First-principles data

La2NiSiN (space group P2_1/m) was studied in DFT (r2SCAN), where its volume per atom equals 20.6 A^3/atom.

Hf2ZrAs (space group Cmcm) was studied in DFT (r2SCAN), where its absorptive part of the interband relative permittivity at 0.5 eV equals 23, its absorptive part of the interband relative permittivity at 0.75 eV equals 24, its absorptive part of the interband relative permittivity at 1 eV equals 27, its absorptive part of the interband relative permittivity at 1.25 eV equals 25, its absorptive part of the interband relative permittivity at 1.5 eV equals 26 and its absorptive part of the interband relative permittivity at 2 eV equals 24.

Within DFT (r2SCAN), HfNb3V8 (space group P3m1) is found to have a formation energy of -0.04 eV/atom.

K3Pd3As2 (space group R-3m) was studied in r2SCAN+rVV10, where its free-carrier plasma frequency equals 2.11 eV, its RMS Fermi velocity equals 3.23 ×10⁵ m/s, its bulk resistivity × electron mean free path equals 37.8 ×10⁻¹⁶ Ω m², its ωp,min equals 2.07 eV, its maximum Drude plasma frequency equals 2.17 eV and its ρ0λ along the best axis equals 33.0 ×10⁻¹⁶ Ω m².

Hf3Zn4Al2 (space group C2/m) was studied in DFT (r2SCAN), where its CIELAB lightness L* equals 74, its CIE a* equals 2, its b* coordinate in CIELAB colour space equals 5 and its C* equals 5.

Within r2SCAN+rVV10 shifted to the HSE06 gap, Tl4PbTe3 (space group I4/mcm) is found to have a calculated offset of the absorption onset above the band gap of 0.76 eV, a threshold energy for direct absorption of 10 per micrometer of 1.41 eV, a direct contribution to the absorption coefficient at 589 nm of 59 per μm and a maximum theoretical PV efficiency for a 0.5-micrometer-thick absorber (direct absorption only) of 4.9 %.

La2Co2O7 (space group I-4) was studied in r2SCAN+U, where its energy separation to the next valence band of the same spin equals 0.00 eV.

AgMnCr4Se8 (space group F-43m) was studied in DFT (r2SCAN), where its magnetic moment per atom equals 1.14 Bohr magnetons per atom.

Na2TlHoBr6 (space group R3) was studied in r2SCAN+rVV10 shifted to the HSE06 gap (remark: 4f levels left out), where its threshold energy for direct absorption of 1 per micrometer equals 4.92 eV, its calculated offset of the absorption onset above the band gap equals 0.03 eV, its threshold energy for direct absorption of 10 per micrometer equals 4.98 eV, its direct contribution to the absorption coefficient at 589 nm equals 0.00 per μm and its maximum theoretical PV efficiency for a 0.5-micrometer-thick absorber (direct absorption only) equals 0.0 %.

Within DFT (r2SCAN), Y4CSeS2 (space group P2/m) is found to have a R at λ = 450 nm of 22 %, a R at λ = 550 nm of 23 %, a R at λ = 633 nm of 20 % and a R at λ = 650 nm of 24 %.

Within DFT (r2SCAN), strontium imide (SrNH) (space group Pnma) is found to have a hole effective mass along the b axis of 0.55 m_e, a hole effective mass along a of 1.1 m_e and a m*h,∥c of 3.2 m_e.

Pt2Cu3Zn8 (space group C2/m) was studied in DFT (r2SCAN), where its real part of the dielectric function at 633 nm equals -12 and its imaginary part of the dielectric function at 633 nm equals 14.

K2CeBiSe4 (space group P2/m) was studied in hybrid DFT (HSE06), where its calculated Eg^dir equals 2.52 eV.

Cs4RbKAs2 (space group P-6m2) was studied in r2SCAN+rVV10, where its volume per atom equals 43.8 A^3/atom.

C24H20AsI (space group I-4) was studied in r2SCAN+rVV10, where its ΔE_hull equals 183 meV per atom, its cohesive energy of the solid equals 5.10 eV/atom, its mass per unit volume equals 1.76 g/cm3 and its heat of formation with spin-orbit effects included equals 0.038 eV/atom.

LaMnInSe3 (space group Cmcm) was studied in hybrid DFT (HSE06), where its calculated Eg^dir equals 2.05 eV.